Calculated properties

AuKS2 [#127] / r2SCAN + SOC / valence spin splitting 0.00 meV / valence spin splitting coefficient α 0.00 eV Å / conduction spin splitting 0.00 meV / conduction spin splitting coefficient α 0.00 eV Å
CH2N6O2 [P-1] / r2SCAN + SOC / valence spin splitting 0.00 meV / valence spin splitting coefficient α 0.00 eV Å / conduction spin splitting 0.00 meV / conduction spin splitting coefficient α 0.00 eV Å
C3H2AgN3O3 [#14] / r2SCAN + SOC / valence spin splitting 0.00 meV / valence spin splitting coefficient α 0.00 eV Å / conduction spin splitting 0.00 meV / conduction spin splitting coefficient α 0.00 eV Å
Cl9Na2Nb3 [#12] / r2SCAN + SOC / valence spin splitting 0.00 meV / valence spin splitting coefficient α 0.00 eV Å / conduction spin splitting 0.00 meV / conduction spin splitting coefficient α 0.00 eV Å
O8Sr3Ta2 [#166] / r2SCAN + SOC / valence spin splitting 0.00 meV / valence spin splitting coefficient α 0.00 eV Å / conduction spin splitting 0.00 meV / conduction spin splitting coefficient α 0.00 eV Å
NaSeF5 [Pnma] / r2SCAN + SOC / valence spin splitting 0.00 meV / valence spin splitting coefficient α 0.00 eV Å / conduction spin splitting 0.00 meV / conduction spin splitting coefficient α 0.00 eV Å
Hf7TiO16 [P1] / r2SCAN + SOC / valence spin splitting 3 meV / valence spin splitting coefficient α 0.06 eV Å / conduction spin splitting 7 meV
gruzdevite (Cu6Hg3S12Sb4) / r2SCAN + SOC / valence spin splitting 0.00 meV / valence spin splitting coefficient α 0.15 eV Å / conduction spin splitting 0.00 meV / conduction spin splitting coefficient α 0.08 eV Å